rVV10 gives a (101) film of CaCo2As2 (about 11 Å thick (on the ordered crystal's own axes), with P for the outermost As) a net magnetic moment μ of 0.06 Bohr magnetons per atom. PBEsol gives BeZnSTe (Cm) a ΔEf of -0.60 eV atom⁻¹. RPBE gives the (0 0 1) orthorhombic FeTe2 surface (11.5 Å film) (remark: doubtful) a density of states within about 0.2 eV of the Fermi energy of 0.589 states/eV per atom. PBEsol predicts that Li3Ag (P6_3/mmc) has a density of states within about 0.4 eV of the Fermi energy of 0.351 states/eV per atom. PBE+D3(BJ) predicts that CuPt-ordered InGaSb2 (remark: doubtful: it includes the strain energy of another functional's geometry) has a ΔEf of -0.05 eV atom⁻¹. PBE predicts that the (010) surface of SnPbSi3CGe4 (Cm) (7.8 Å film) has a nearest-neighbor distance averaged over all atoms of 2.273 angstrom, a film thickness measured between the outermost atomic centers of 7.471 angstrom and a shortest nearest-neighbor distance of 1.785 angstrom. PBE predicts that the (11-20) Zr4CN3 surface (R-3m) (8.2 Å film) has a WF of 2.84 eV. PBEsol predicts that the (11-20) TlYS2 surface (R-3m) (4.0 Å film) has an E_vac − E_VBM of 5.41 eV. PBEsol predicts that fluorite-type MgF2 (Fm-3m) has an average ε∞ of 2.121, a long-wavelength refractive index n∞ averaged over polarisation directions of 1.456 and a signed birefringence (nε − nω) of 0.000. Experimentally, MgF2 (P42/mnm) has a refractive index of 1.37 (at 2300 nm) and a size of the birefringence of 0.012 (single crystal, green light, optically positive). Experimentally, MgF2 (rutile, P42/mnm) has an electronic permittivity of 1.9. PBEsol predicts that the (11-20) CoAl surface (R-3m) (4.1 Å film) has a WF of 4.16 eV. BLYP gives Mg2CdZnTeSO2 (Pm) (remark: doubtful: it includes the strain energy of another functional's geometry) a mixing energy relative to Mg2CdZnS2O2 and Mg2CdZnTe2O2 in the Pm structure of 35.97 meV per atom. PBEsol predicts that InGaAl2O6 (R3) has a unit cell dimension a of 5.035 angstrom, a c-axis lattice parameter of 13.43 angstrom, a crystallographic density Dx of 5.654 g/cc, a nearest-neighbor distance averaged over all atoms of 1.922 angstrom and a mean nearest-neighbour (NN) distance of aluminum for a coordination number of 6 of 1.942 angstrom. HSE06@PBE predicts that the (11-20) surface of GaAlP2 (R3m) (5.8 Å film) has an E_vac − E_VBM of 6.03 eV. r2SCAN predicts that a Mo_Nb^{0} center in Ti2NbMoN4 (P-3m1) (32-atom cell, from the pure elements) has a formation enthalpy of 0.91 eV. r2SCAN gives GeSi9 (I-4) a unit cell dimension a of 8.633 angstrom and a c-axis lattice parameter of 5.460 angstrom. PBEsol predicts that a (0001)-oriented film of TaSi2 (about 11 Å thick) has a WF of 4.28 eV.